## the gas-phase abstraction Pt(CH3)3Cp + H → Pt(CH2)(CH3)2Cp + H2
PW6B95-D3(BJ)//ωB97X-D3(BJ) results
remark: the same calculation in ωB97M-V missed its lab check on activation energies
enthalpy barrier at 298 K with respect to the free reactants on the doublet potential energy surface: 19.5 kJ mol⁻¹

## pristine NiAl (110) facet, surface Al atom (bonded to 6 Ni and 4 Al, and to F of the adsorbate; 0.1 Å above the adsorbate-free surface's top heavy atom; Al-Ni 2.46 to 2.65 Å, Al-Al 2.75 to 2.99 Å, Al-adsorbate F 1.87 Å; one of 2 alike) beside reacted SF6 (split into F3S (on Ni) and 3 × F (on Al)), coverage 1.08 per nm²
PBEsol ΔSCF on r2SCAN+rVV10 geometries results
remark: its lab check passed, but had no case like this; its calibration, in a metal, may not carry over; other products may be lower
Al 2p3/2 binding energy (referenced to the Fermi level, calibrated to one measured line): 72.91 eV

## BN in F-43m, intrinsic stacking fault on (111), with 10×10²⁰ free holes per cm³
LDA on r2SCAN geometries results
remark: not checked against measurements
planar fault energy: 186 mJ/m²

## gaseous Pt(MeCp), name: (methylcyclopentadienyl)platinum
B2GP-PLYP-D3(BJ)//ωB97X-D3(BJ) results
remark: not checked against measurements
vertical ionization potential: 6.98 eV
vertical first electron affinity: 1.42 eV
electron affinity (adiabatic, anion rearranged): 1.61 eV

## Heusler MgNi2In, averaged over orientations, single crystal with fully diffuse surfaces
r2SCAN + spin-orbit coupling + a Boltzmann size-effect model results
remark: not checked against measurements; its bulk resistivity comes from a calculation that missed its lab check
ρ_film (5 nm, 295 K): 14.5 micro-ohm cm
ρ_film (10 nm, 295 K): 10.8 micro-ohm cm
ρ_film (20 nm, 295 K): 8.77 micro-ohm cm
ρ_film (50 nm, 295 K): 7.45 micro-ohm cm

## dissociative attachment process e + TaO2I → O + TaOI⁻ in the gas phase
ωB97M-V//ωB97X-D3(BJ) results
remark: not checked against measurements
thermochemical threshold at 0 K: 4.94 eV

## β-Si3N4(0001) with 6.0 surface NH2 and 6.0 surface NH species per square nanometre, reaction N-H* + N-SiH(NMe2)2* → (N)2SiH(NMe2)* + HNMe2 (later ligand exchange; following N-H* + SiH(NMe2)3 → N-SiH(NMe2)2* + HNMe2; the grafted Si is bonded to one NH of the surface), 1.50 nm² cell
ωB97M-V//r2SCAN+rVV10 results
remark: r2SCAN+rVV10 missed its lab check on barriers; a lower path may exist; may be largely strain
reaction barrier: 2.38 eV
ΔE‡_rev (referenced to an intermediate): 1.34 eV
energetic span of the reaction path, desorption included (largest rise from any state to a later one): 2.38 eV

## AsH3 adsorbed on bare bixbyite Y2O3(111), coverage 0.52 per nm², intact
r2SCAN+rVV10 results
remark: not checked against measurements; at best metastable, as a reacted form is lower in r2SCAN+rVV10
electronic adsorption energy ΔE_ads, exothermic negative: -0.58 eV

## Ni2Al3 in No. 164, Ni-on-Al antisite, the 2d Al site
r2SCAN + defect scattering theory results
remark: not checked against measurements
isotropic average of the dilute-limit defect resistivity per at.%: 22.5 μΩ cm per at.%
specific residual resistivity along the a axis (dilute limit): 15.9 μΩ cm per at.%
out-of-plane (c-axis) residual resistivity per at.%, dilute limit: 35.8 μΩ cm per at.%

## nickel monosilicide (NiSi) in No. 62, Sn in an interstitial position
PBEsol on r2SCAN geometries results
remark: not checked against measurements; it pushes an atom of Ni off its site
dissolution energy of Sn, referenced to bulk Sn: 4.22 eV

## a shorted capacitor of wurtzite Al0.67Sc0.33N (0001) between RuO2-ended SrRuO3(001) electrodes, 8 cation planes thick, ordered alloy with zigzag chains of the rarer cation, cubic perovskite SrRuO3 strained to fit the film, single domain, planes counted from the interface that the polarization points away from
r2SCAN+rVV10 results
remark: not checked against measurements; the electrode is strained by up to 6.2%; an electrode reconstructed; an interface reacted
average Bader charge of the cations in cation plane 7: 2.23 e
average Bader charge of the cations in cation plane 8: 2.23 e

## gas-phase dissociative electron attachment e⁻ + Si(NEt2)(OMe)3 → Si(NEt2)(OMe)2⁻ + OCH3
B2GP-PLYP-D3(BJ)//ωB97X-D3(BJ) results
remark: not checked against measurements
thermochemical threshold at 0 K: 4.04 eV